DFT results

compound & space group & case & functional & remark & result & experiment \\
\hline
AlGaNAs & P3m1 & (0001) biaxial strain, ε = -3% & DFT-LDA & - & mean Fermi velocity 3.799 10⁵ m/s; energy relative to the unstrained cell 19.02 meV/atom; mean in-plane stress, positive in tension -6.536 GPa & - \\
NbN & P6$_3$/mmc & in the unit cell of ZrN & MS2 & doubtful & mean Fermi velocity 4.637 10⁵ m/s & - \\
Sb & Pm-3m & - & DFT (PBEsol) & - & mean Fermi velocity 16.20 10⁵ m/s; shear modulus (Hill average) 23.72 GPa; Young's modulus (Hill average) 63.44 GPa; elastic constant C11 158.7 GPa; elastic constant C12 18.03 GPa; elastic constant C44 9.05 GPa & Sb (A7, R-3m): shear modulus = 20.7 GPa, Young's modulus = 78.5 GPa \\
Ti$_2$SiGe & C2/m & (001) biaxial strain, ε = +2% & DFT (PBE) & doubtful & mean Fermi velocity 3.607 10⁵ m/s & - \\
CdAg$_2$ & I4/mmm & - & SCAN & doubtful & mean Fermi velocity 14.60 10⁵ m/s & - \\
MoTiN$_2$ & P-3m1 & - & AM05 & - & mean Fermi velocity 3.392 10⁵ m/s & - \\
cubic SnP & - & - & DFT (PBEsol) & doubtful & mean Fermi velocity 13.92 10⁵ m/s & - \\
Mg3Hg & Pm-3m & on the lattice of Mg3In & DFT (PBE) & doubtful & mean Fermi velocity 10.08 10⁵ m/s & - \\
Al$_2$Ga & I4/mmm & - & LAK & - & mean Fermi velocity 14.05 10⁵ m/s & - \\
InAg & P3m1 & uniaxially strained by -0.8% along [0001] & revPBE & - & mean Fermi velocity 9.416 10⁵ m/s & - \\
NbNaO$_2$ & R-3m & - & DFT (PBE) & doubtful & mean Fermi velocity 3.710 10⁵ m/s & - \\
NiPtCoCu & Pmmm & - & DFT (PBEsol) & doubtful & mean Fermi velocity 2.305 10⁵ m/s & - \\